First-principles data

Formula & System & Theory & Remark & Result \\
\hline
elementary step CH$_{3}$CH$_{2}$CH$_{2}$C* + * → CH$_{3}$CH$_{2}$CHC* + H* on Pt(111) & - & harmonic transition-state theory on rev-vdW-DF2 & this method missed its lab check on barriers & log10 of the forward rate constant in s⁻¹ (200 °C) 4.6; log10 of the forward rate constant in s⁻¹ (300 °C) 6.1; log10 of the forward rate constant in s⁻¹ (400 °C) 7.1; log10 of the backward rate constant in s⁻¹ (300 °C, per site at unit coverages) 6.1 \\
the reaction cyclo[CH(SiCl3)CHCHCHCH]* → (Cp)* + SiCl3* on Si-terminated NiSi2(111) & - & harmonic transition-state theory on r2SCAN+rVV10//rev-vdW-DF2 & the same calculation in rev-vdW-DF2 missed its lab check on barriers & log10 of the forward rate constant in s⁻¹ (200 °C) -3.1; log10 of the forward rate constant in s⁻¹ (300 °C) -0.2; log10 of the forward rate constant in s⁻¹ (400 °C) 1.9; log10 of the backward rate constant in s⁻¹ (300 °C, per site at unit coverages) -2.7; log10 of the reaction probability per collision from the gas (300 °C) -5.3 \\
reaction Ir(EtCp)(cod)* → Ir(cyclo[CCH2CH2CHCHCH2CH2CH])(EtCp)* + H* on Ir(111) precovered with 5.0 O per nm² & 1.61 nm² cell, cod: 1,5-cyclooctadiene & harmonic transition-state theory on rev-vdW-DF2 & this method missed its lab check on clean surfaces' barriers; the barrier may be too high, as the path starts above the reactants' lowest state; may be too fast, as any rise to the separated fragments isn't counted & log10 of the forward rate constant in s⁻¹ (200 °C) 4.8; log10 of the forward rate constant in s⁻¹ (300 °C) 6.2; log10 of the forward rate constant in s⁻¹ (400 °C) 7.3 \\
the reaction MoF5* + BH2* → MoF4* + BH2F* on Mo(110) precovered with 23.2 B per nm² & 1.12 nm² cell & harmonic transition-state theory on rev-vdW-DF2 & this method missed its lab check on clean surfaces' barriers; a ligand has nearly left the adsorbed molecule; an adsorbed state may be short-lived; the barrier may be too low, as DFT didn't follow the whole path; only an estimate, as no saddle converged; further bonds break past the saddle & log10 of the forward rate constant in s⁻¹ (200 °C, per site at unit coverages) 4.2; log10 of the forward rate constant in s⁻¹ (300 °C, per site at unit coverages) 5.5; log10 of the forward rate constant in s⁻¹ (400 °C, per site at unit coverages) 6.5 \\
the reaction Co(cyclo[C(CHCH3)CHCHCHCH])* → Co* + cyclo[C(CHCH3)CHCHCHCH]* on Si-terminated CoSi2(111) & - & harmonic transition-state theory on RPBE//rev-vdW-DF2 & the program warned about an electronic state & log10 of the forward rate constant in s⁻¹ (200 °C) -1.9; log10 of the forward rate constant in s⁻¹ (300 °C) 0.7; log10 of the forward rate constant in s⁻¹ (400 °C) 2.5; log10 of the backward rate constant in s⁻¹ (300 °C, per site at unit coverages) 8.4 \\
the reaction Ru(PF2)2(PF3)* → Ru(PF2)(PF3)* + PF2* on Ru(0001) & - & harmonic transition-state theory on optB88-vdW//rev-vdW-DF2 & the same calculation in rev-vdW-DF2 missed its lab check on barriers; a ligand is bound by another atom than usual & log10 of the forward rate constant in s⁻¹ (200 °C) 4.7; log10 of the forward rate constant in s⁻¹ (300 °C) 6.2; log10 of the forward rate constant in s⁻¹ (400 °C) 7.3 \\
elementary step Al(acac)(CH$_{3}$CH(CH$_{2}$)CH$_{3}$)2* → Al(CH$_{3}$CH(CH$_{2}$)CH$_{3}$)2* + acac* over CoAl(110) with mixed Al/Co termination & acac: acetylacetonate & harmonic transition-state theory on r2SCAN+rVV10//rev-vdW-DF2 & the same calculation in rev-vdW-DF2 missed its lab check on barriers; the program warned about an electronic state; DFT didn't follow the whole path; the slab's lower magnetic state isn't used & log10 of the forward rate constant in s⁻¹ (200 °C) 2.1; log10 of the forward rate constant in s⁻¹ (300 °C) 4.0; log10 of the forward rate constant in s⁻¹ (400 °C) 5.3; log10 of the backward rate constant in s⁻¹ (300 °C, per site at unit coverages) 2.6; log10 of the reaction probability per collision from the gas (300 °C) 0.0 \\
reaction CN* → C* + N* on Si-terminated IrSi(011) (axes b < a < c) & - & harmonic transition-state theory on RPBE//rev-vdW-DF2 & the barrier may be too low, as DFT didn't follow the whole path & log10 of the forward rate constant in s⁻¹ (200 °C) -19.4; log10 of the forward rate constant in s⁻¹ (300 °C) -13.7; log10 of the forward rate constant in s⁻¹ (400 °C) -9.8; log10 of the backward rate constant in s⁻¹ (300 °C, per site at unit coverages) 5.7 \\
reaction Al(C2H5)(Cp)* → Al(Cp)* + C2H5* on Al-terminated θ-CuAl2(001) & - & harmonic transition-state theory on optB88-vdW//rev-vdW-DF2 & the same calculation in rev-vdW-DF2 missed its lab check on barriers; a bond is so stretched that an adsorbate may be little more than its pieces; the path may not begin at the reactant's pose & log10 of the forward rate constant in s⁻¹ (200 °C) 7.7; log10 of the forward rate constant in s⁻¹ (300 °C) 8.4; log10 of the forward rate constant in s⁻¹ (400 °C) 8.9 \\
the reaction CH3I* → CH3* + I* on Si-terminated C54-TiSi2(111) & - & harmonic transition-state theory on rev-vdW-DF2 & this method missed its lab check on barriers & log10 of the forward rate constant in s⁻¹ (200 °C) 5.2; log10 of the forward rate constant in s⁻¹ (300 °C) 6.5; log10 of the forward rate constant in s⁻¹ (400 °C) 7.4; log10 of the backward rate constant in s⁻¹ (300 °C, per site at unit coverages) -3.0; log10 of the reaction probability per collision from the gas (300 °C) -4.1 \\
the reaction Ti(N(CH3)2)2Cl2* + AlCl3* → Ti(N(CH3)2)2Cl* + AlCl4* on Al-terminated Al3Ti(110) & - & harmonic transition-state theory on rev-vdW-DF2 & this method missed its lab check on barriers; further bonds break past the saddle & log10 of the forward rate constant in s⁻¹ (200 °C, per site at unit coverages) 6.0; log10 of the forward rate constant in s⁻¹ (300 °C, per site at unit coverages) 7.3; log10 of the forward rate constant in s⁻¹ (400 °C, per site at unit coverages) 8.1; log10 of the backward rate constant in s⁻¹ (300 °C, per site at unit coverages) 9.9 \\
the reaction Mo(CO)2* → Mo(CO)* + CO* on Si-terminated tetragonal MoSi2(112) & - & harmonic transition-state theory on optB88-vdW//rev-vdW-DF2 & the same calculation in rev-vdW-DF2 missed its lab check on barriers & log10 of the forward rate constant in s⁻¹ (200 °C) -3.9; log10 of the forward rate constant in s⁻¹ (300 °C) -1.0; log10 of the forward rate constant in s⁻¹ (400 °C) 1.1; log10 of the backward rate constant in s⁻¹ (300 °C, per site at unit coverages) 9.6 \\